First-principles data

CaCu6As4 (I4/mmm) was studied in DFT (r2SCAN), where its Re εr at 633 nm wavelength equals -0.27 and its imaginary part of the dielectric function at 633 nm equals 10.
Pt2AuZn6 (C2/m) was studied in DFT (r2SCAN), where its Re εr at 633 nm wavelength equals -9.6 and its imaginary part of the dielectric function at 633 nm equals 17.
Within DFT (r2SCAN), Pd5PtAu6 (Immm) is found to have a Re εr at 633 nm wavelength of -8.1 and an imaginary part of the dielectric function at 633 nm of 16.
Sr2MnAlO6 (Fm-3m) was studied in r2SCAN+U, where its Re εr at 633 nm wavelength equals 3.3 and its imaginary part of the dielectric function at 633 nm equals 0.15.
Within DFT (r2SCAN), Mg5Rh6Zn (Immm) is found to have a Re εr at 633 nm wavelength of -4.6 and an imaginary part of the dielectric function at 633 nm of 9.8.
Within DFT (r2SCAN), Cr4GeSiC2 (P-6m2) is found to have a Re εr at 633 nm wavelength of 4.0 and an imaginary part of the dielectric function at 633 nm of 20.
Within DFT (r2SCAN), CuAg9 (Cmmm) is found to have a Re εr at 633 nm wavelength of -16 and an imaginary part of the dielectric function at 633 nm of 1.2.
Within DFT (r2SCAN), SrFe4P12 (Im-3) is found to have a Re εr at 633 nm wavelength of 19 and an imaginary part of the dielectric function at 633 nm of 4.5.
Ag3Au5 (Cmmm) was studied in DFT (r2SCAN), where its Re εr at 633 nm wavelength equals -14 and its imaginary part of the dielectric function at 633 nm equals 2.2.
HfZrSi2 (Amm2) was studied in DFT (r2SCAN), where its Re εr at 633 nm wavelength equals 1.3 and its imaginary part of the dielectric function at 633 nm equals 18.
ScAuGa2 (Cmcm) was studied in DFT (r2SCAN), where its Re εr at 633 nm wavelength equals 4.5 and its imaginary part of the dielectric function at 633 nm equals 27.
Within DFT (r2SCAN), RhZnIn2 (P63/mmc) is found to have a Re εr at 633 nm wavelength of 7.2 and an imaginary part of the dielectric function at 633 nm of 18.
LaNi2Sn2 (P21/m) was studied in DFT (r2SCAN), where its Re εr at 633 nm wavelength equals -0.24 and its imaginary part of the dielectric function at 633 nm equals 12.
Y3Au4Ge2Si2 (Immm) was studied in DFT (r2SCAN), where its Re εr at 633 nm wavelength equals 8.9 and its imaginary part of the dielectric function at 633 nm equals 21.
Within DFT (r2SCAN), La3Co2Sn7 (Cmmm) is found to have a Re εr at 633 nm wavelength of 2.7 and an imaginary part of the dielectric function at 633 nm of 22.
Within DFT (r2SCAN), La2YCu2 (P4/mbm) is found to have a Re εr at 633 nm wavelength of -7.9 and an imaginary part of the dielectric function at 633 nm of 11.